First-principles data

Within harmonic transition-state theory on RPBE//rev-vdW-DF2, bond scission in IrH(CO)4* to give IrH(CO)3* and CO* on Ir(111) with a pre-existing NH adlayer of density 5.8 nm⁻² (1.03 nm² cell) (remark: the layer rearranges into a higher form than its reference, and a lower one may exist; an adsorbed state may be short-lived; an earlier saddle may be higher; may be too fast, as any rise to the separated fragments isn't counted) is found to have a log10 of the forward rate constant in s⁻¹ at 200 °C of 13.0, a log10 of the forward rate constant in s⁻¹ at 300 °C of 13.1 and a log10 of the forward rate constant in s⁻¹ at 400 °C of 13.1.